Simulation summary

Calculations on an isolated H⁰–Au⁰ atom pair (zero of energy at infinitely separated atoms, lowest electronic state obtained) with scalar-relativistic LDA (remark: not checked against measurements) yield an interaction energy (0.7 Å apart) of 38.46 eV, an interaction energy (0.8 Å apart) of 20.41 eV, an interaction energy (0.9 Å apart) of 9.974 eV, an interaction energy (1 Å apart) of 3.813 eV, an interaction energy (1.1 Å apart) of 0.173 eV and an interaction energy (1.2 Å apart) of -1.932 eV.